an isolated pair of neutral Ti and Pb atoms, lowest electronic state found by scalar-relativistic r²SCAN → HOMO level at 1.3 Å separation -3.94 eV, HOMO level at 1.4 Å separation -4.32 eV, HOMO level at 1.5 Å separation -4.33 eV, HOMO level at 1.6 Å separation -4.29 eV, HOMO level at 1.8 Å separation -4.22 eV, HOMO level at 2 Å separation -3.89 eV
an isolated pair of neutral Mg and Tl atoms, lowest electronic state found by scalar-relativistic r²SCAN → HOMO level at 0.25 Å separation -3.27 eV, HOMO level at 0.3 Å separation -4.22 eV, HOMO level at 0.35 Å separation -5.73 eV, HOMO level at 0.4 Å separation -5.98 eV, HOMO level at 0.45 Å separation -6.63 eV, HOMO level at 0.5 Å separation -7.03 eV
an isolated pair of neutral Si and Tc atoms, lowest electronic state found by scalar-relativistic r²SCAN → HOMO level at 0.5 Å separation -4.02 eV, HOMO level at 0.6 Å separation -4.11 eV, HOMO level at 0.7 Å separation -3.76 eV, HOMO level at 0.8 Å separation -3.60 eV, HOMO level at 0.9 Å separation -3.60 eV, HOMO level at 1 Å separation -3.74 eV
neutral Y atom interacting with a neutral Re atom in vacuum, energetically most favorable electronic state identified by scalar-relativistic r²SCAN → HOMO level at 1.4 Å separation -3.86 eV, HOMO level at 1.5 Å separation -3.32 eV, HOMO level at 1.6 Å separation -2.95 eV, HOMO level at 1.8 Å separation -3.59 eV, HOMO level at 2 Å separation -3.50 eV, HOMO level at 2.2 Å separation -3.27 eV
neutral Br atom interacting with a neutral Hf atom in vacuum, energetically most favorable electronic state identified by scalar-relativistic r²SCAN → HOMO level at 1.4 Å separation -3.77 eV, HOMO level at 1.5 Å separation -3.42 eV, HOMO level at 1.6 Å separation -3.28 eV, HOMO level at 1.8 Å separation -3.33 eV, HOMO level at 2 Å separation -3.62 eV, HOMO level at 2.2 Å separation -4.00 eV
neutral Cl atom interacting with a neutral Cu atom in vacuum, energetically most favorable electronic state identified by scalar-relativistic r²SCAN → HOMO level at 0.5 Å separation -3.05 eV, HOMO level at 0.6 Å separation -5.69 eV, HOMO level at 0.7 Å separation -6.03 eV, HOMO level at 0.8 Å separation -6.44 eV, HOMO level at 0.9 Å separation -6.83 eV, HOMO level at 1 Å separation -7.12 eV
neutral B atom interacting with a neutral Tl atom in vacuum, energetically most favorable electronic state identified by scalar-relativistic r²SCAN → HOMO level at 0.2 Å separation -7.07 eV, HOMO level at 0.25 Å separation -6.98 eV, HOMO level at 0.3 Å separation -6.62 eV, HOMO level at 0.35 Å separation -6.30 eV, HOMO level at 0.4 Å separation -6.16 eV, HOMO level at 0.45 Å separation -6.10 eV
neutral Si atom interacting with a neutral S atom in vacuum, energetically most favorable electronic state identified by scalar-relativistic r²SCAN → HOMO level at 0.125 Å separation -4.82 eV, HOMO level at 0.15 Å separation -5.37 eV, HOMO level at 0.2 Å separation -6.14 eV, HOMO level at 0.25 Å separation -6.34 eV, HOMO level at 0.3 Å separation -6.66 eV, HOMO level at 0.35 Å separation -7.08 eV
an isolated pair of neutral Cd atoms, lowest electronic state found by scalar-relativistic r²SCAN → HOMO level at 0.35 Å separation -5.00 eV, HOMO level at 0.4 Å separation -3.98 eV, HOMO level at 0.45 Å separation -3.76 eV, HOMO level at 0.5 Å separation -5.20 eV, HOMO level at 0.6 Å separation -4.34 eV, HOMO level at 0.7 Å separation -3.40 eV
an isolated pair of neutral S and Sb atoms, lowest electronic state found by scalar-relativistic r²SCAN → HOMO level at 0.6 Å separation -3.17 eV, HOMO level at 0.7 Å separation -2.79 eV, HOMO level at 0.8 Å separation -2.78 eV, HOMO level at 0.9 Å separation -2.77 eV, HOMO level at 1 Å separation -2.81 eV, HOMO level at 1.1 Å separation -2.88 eV
an isolated pair of neutral Cu and Xe atoms, lowest electronic state found by scalar-relativistic r²SCAN → HOMO level at 0.3 Å separation -3.16 eV, HOMO level at 0.35 Å separation -3.33 eV, HOMO level at 0.4 Å separation -1.84 eV, HOMO level at 0.45 Å separation -2.44 eV, HOMO level at 0.5 Å separation -3.51 eV, HOMO level at 0.6 Å separation -2.81 eV
neutral Cr atom interacting with a neutral Xe atom in vacuum, energetically most favorable electronic state identified by scalar-relativistic r²SCAN → HOMO level at 2.2 Å separation -3.13 eV, HOMO level at 2.4 Å separation -3.28 eV, HOMO level at 2.6 Å separation -3.42 eV, HOMO level at 2.8 Å separation -3.55 eV, HOMO level at 3 Å separation -3.64 eV, HOMO level at 3.25 Å separation -3.70 eV
neutral O atom interacting with a neutral Pb atom in vacuum, energetically most favorable electronic state identified by scalar-relativistic r²SCAN → HOMO level at 0.2 Å separation -2.21 eV, HOMO level at 0.25 Å separation -2.37 eV, HOMO level at 0.3 Å separation -2.05 eV, HOMO level at 0.35 Å separation -2.12 eV, HOMO level at 0.4 Å separation -3.15 eV, HOMO level at 0.45 Å separation -3.16 eV
neutral Tc atom interacting with a neutral Cd atom in vacuum, energetically most favorable electronic state identified by scalar-relativistic r²SCAN → HOMO level at 0.35 Å separation -5.27 eV, HOMO level at 0.4 Å separation -4.09 eV, HOMO level at 0.45 Å separation -4.13 eV, HOMO level at 0.5 Å separation -4.71 eV, HOMO level at 0.6 Å separation -4.39 eV, HOMO level at 0.7 Å separation -3.94 eV
neutral C atom interacting with a neutral Cu atom in vacuum, energetically most favorable electronic state identified by scalar-relativistic r²SCAN → HOMO level at 0.9 Å separation -5.62 eV, HOMO level at 1 Å separation -5.61 eV, HOMO level at 1.1 Å separation -5.57 eV, HOMO level at 1.2 Å separation -5.49 eV, HOMO level at 1.3 Å separation -5.41 eV, HOMO level at 1.4 Å separation -5.32 eV
an isolated pair of neutral Nb and Pd atoms, lowest electronic state found by scalar-relativistic r²SCAN → HOMO level at 0.3 Å separation -4.37 eV, HOMO level at 0.35 Å separation -4.35 eV, HOMO level at 0.4 Å separation -3.38 eV, HOMO level at 0.45 Å separation -3.65 eV, HOMO level at 0.5 Å separation -4.18 eV, HOMO level at 0.6 Å separation -3.14 eV